Calculated properties

Task: estimate the rev-vdW-DF2 result for the transition state for O diffusion into Cu(110) (1.8 O/nm², most stable subsurface site at depth ≤ 2.15 Å ↔ most stable site at depth 2.15–4.3 Å).
Answer: largest atomic displacement in the host lattice 0.66 Å and deformation energy E$_{def}$ of the host lattice 1.33 eV

Q: What does rev-vdW-DF2 give for the silicon atom adsorbed on the (100) surface of iridium (1.7 × 10¹⁴ Si atoms/cm², lowest-energy position) (remark: the real surface reconstructs, unlike this one)?
A: The largest atomic displacement in the host lattice is 0.07 Å and the deformation energy E$_{def}$ of the host lattice is 0.12 eV.